Simulation summary

r2SCAN meta-GGA predicts that ZrGa2-type TiAl2 has a plasma energy in r2SCAN of 3.57 eV, a resistivity at 300 K of a square wire 8 nm wide in r2SCAN of 30.0 μΩ cm, a phonon-limited resistivity at 77 K by Ziman's formula of 1.29 μΩ cm, a Drude lifetime of the electrons at 300 K in r2SCAN of 23.7 fs, a rise of the phonon-limited resistivity with temperature at 300 K in r2SCAN of 0.408 % per K and a ratio of the highest to the lowest resistivity by direction in r2SCAN of 1.83.

r2SCAN meta-GGA gives a (010) slab of Sc5SbTe5 (C2/m) a surface energy of 0.4 J/m2.

r2SCAN meta-GGA predicts that ZrTi3N4 (Pm-3m) has a resistivity at 300 K of a square wire 8 nm wide in r2SCAN, with any correction for spin-orbit coupling of 27.5 μΩ cm, a Drude lifetime of the electrons at 300 K in r2SCAN, with any correction for spin-orbit coupling of 3.8 fs, a phonon-limited resistivity at 77 K by Ziman's formula in r2SCAN, with any correction for spin-orbit coupling of 2.31 μΩ cm, a plasma energy in r2SCAN, with any correction for spin-orbit coupling of 7.57 eV, a rise of the phonon-limited resistivity with temperature at 300 K in r2SCAN, with any correction for spin-orbit coupling of 0.409 % per K and a ratio of the highest to the lowest resistivity by direction in r2SCAN, with any correction for spin-orbit coupling of 1.00.

r2SCAN+U predicts that Ba2ZnSi2O7 (P-421m) has a formation energy of -3.1 eV/atom.